| crystal | space group | system | method | remark | result |
|---|---|---|---|---|---|
| cubic Y2O3 | Ia-3 | Sb on Y's site, on the 8a site with 6 O neighbours at a mean 2.28 Å | DD-RSH-CAM | - | nearest-neighbour Sb–O distance, charge state +2 2.00 Å; antimony displacement from the lattice site in the +2 charge state 0.00 Å; nearest-neighbour Sb–O distance, charge state 0 2.05 Å; antimony displacement from the lattice site in the 0 charge state 0.03 Å; nearest-neighbour Sb–O distance, charge state -2 2.23 Å; antimony displacement from the lattice site in the -2 charge state 0.86 Å |
| Aurivillius-phase Bi2O9SrTa2 | Cmc2_1 | point defect Sb_Sr | DD-RSH-CAM | this charge state isn't settled | nearest-neighbour Sb–O distance, charge state +3 1.96 Å; antimony displacement from the lattice site in the +3 charge state 0.66 Å; nearest-neighbour Sb–O distance, charge state +1 2.02 Å; antimony displacement from the lattice site in the +1 charge state 0.59 Å |
| ordered Hf0.5Zr0.5O2 | P-1 | point defect Sb_Zr, ordered alloy | DFT-HSE06 | - | nearest-neighbour Sb–O distance, charge state +1 1.96 Å; antimony displacement from the lattice site in the +1 charge state 0.14 Å; nearest-neighbour Sb–O distance, charge state -1 2.04 Å; antimony displacement from the lattice site in the -1 charge state 0.17 Å |
| wurtzite BeO | P6_3mc | point defect Sb_Be | DFT-r2SCAN | - | nearest-neighbour Sb–O distance, charge state +3 1.88 Å; antimony displacement from the lattice site in the +3 charge state 0.23 Å; nearest-neighbour Sb–O distance, charge state +2 1.95 Å; antimony displacement from the lattice site in the +2 charge state 0.05 Å; nearest-neighbour Sb–O distance, charge state +1 2.04 Å; antimony displacement from the lattice site in the +1 charge state 0.04 Å |
| α-quartz O2Si | - | point defect Sb_Si | DFT-HSE06 | - | nearest-neighbour Sb–O distance, charge state +1 1.83 Å; antimony displacement from the lattice site in the +1 charge state 0.07 Å; nearest-neighbour Sb–O distance, charge state 0 1.91 Å; antimony displacement from the lattice site in the 0 charge state 0.31 Å; nearest-neighbour Sb–O distance, charge state -1 2.01 Å; antimony displacement from the lattice site in the -1 charge state 0.72 Å |
| ceria (CeO2) | Fm-3m | Sb on Ce's site | DD-RSH-CAM | this charge state isn't settled | nearest-neighbour Sb–O distance, charge state +1 1.92 Å; antimony displacement from the lattice site in the +1 charge state 0.16 Å; nearest-neighbour Sb–O distance, charge state -1 2.05 Å; antimony displacement from the lattice site in the -1 charge state 0.29 Å |
| B-O5Ta2 | - | point defect Sb_Ta | DD-RSH-CAM | - | nearest-neighbour Sb–O distance, charge state +2 1.86 Å; antimony displacement from the lattice site in the +2 charge state 0.21 Å; nearest-neighbour Sb–O distance, charge state +1 1.92 Å; antimony displacement from the lattice site in the +1 charge state 0.20 Å; nearest-neighbour Sb–O distance, charge state 0 1.89 Å; antimony displacement from the lattice site in the 0 charge state 0.10 Å |